Crystal; System; Method; Remark; Segregation energy from a substitutional site in bulk RuAl (negative if bound) [eV]
Cl substitution for Ru at the coincidence-lattice interface between RuAl(110) and O-terminated α-quartz SiO2(0001); solute occupying the most compressed Ru site, one per 1.26 nm², surface cells matched 10:6, rotated by 0°, SiO2 strained 1.1% and -1%; r²SCAN; "not checked against measurements; an idealized interface, with no sites tried inside the SiO2; the partner has distorted; the host has moments that may be an artifact; the interface was relaxed in a higher electronic state"; -1.32